First-principles data

Calculations on W replacing Nb (8-fold site) in Ru7Nb6Ta (P-1, triclinic) (1 of 12 replaced) with HSE (remark: doubtful: the cell isn't fully relaxed) yield an energy of substitution of 1.36 eV.

Calculations on Au replacing Pd (14-fold site) in Pd3B (Pnma, orthorhombic) (1 of 24 replaced) with GGA-PBEsol yield an energy of substitution of 0.52 eV.

Calculations on a neutral Pd-on-Sc antisite defect in NiPd2Sc (P4/mmm, tetragonal) (calculated in a cell of 32 atoms) with MS0 (remark: doubtful) yield a total spin moment per cell of 6.76 μB.

With B1WC, we obtain for HfS2Cl2 (C2/m) a median energy of optical excitations of 8.013 eV.

With PBEsol+DMFT, we obtain for TlNiO3 (thallium nickelate) (Pnma, orthorhombic) a long-time d-shell moment in the paramagnet (maximum over sites) of 0.659 μB, an instantaneous d-shell moment (maximum over sites) of 1.388 μB and a m*/m_band of 2.686.

With vdW-DF3-opt1, we obtain for Pb replacing Ag in In2AgNaTe4 (I-4, tetragonal) (1 of 4 replaced) (remark: doubtful: it includes the strain energy of another functional's geometry) an energy of substitution of 0.60 eV.

With GGA-PBEsol, we obtain for Al2Ga4AsSb5 (C2, monoclinic) a V/N of 27.7 Å3/atom.

With HSE, we obtain for a (110) slab of RuTa4 (I4/m, tetragonal) (t_film = 15.3 Å) (remark: doubtful: it includes the strain energy of another functional's geometry) a surface energy per unit area of 3.41 J m-2.

With r²SCAN+rVV10, we obtain for CsFeMo2O8 (P-3) (remark: not the ground state) a largest single-site spin moment (m_max) of 4.074 μB.

Calculations on a (111) slab of UGe3 (Pm-3m, cubic) (t_film = 9.6 Å) with GGA-PBEsol yield a work function Φ of 4.11 eV.

Calculations on a (100) slab of Sn6Au3Ni2Co (C2/m, monoclinic) (t_film = 19.0 Å) with HSE03 yield a calculated bandgap of 0.00 eV.

With r²SCAN+D4, we obtain for As substituting for Se in a sheet of Th2S2SeH2 (1 in 4) an electron affinity of 6.91 eV.